cubic ScAl (Pm-3m), Ni impurity, rich limits set by the pure elements or spontaneous vacancies, ignoring other compounds by optB86b-vdW on r²SCAN geometries (remark: the same calculation in r2SCAN missed its lab check; may not be converged with the cell's size; this route is in doubt) => equilibrium activation energy Q for diffusion via Sc vacancies in the Sc-rich limit, measured from its lowest-energy site 3.81 eV, equilibrium activation energy for diffusion by the Sc vacancy mechanism, relative to its most stable site (Al-rich limit) 1.81 eV